Calculated properties

HfSiO4 (space group I41/amd), P on Si's site next to Y on Hf's site, charge -2, C1 symmetry by PBEsol at r2SCAN's lattice → average distance between the defect P atom and 3 neighboring O atoms 1.584 Å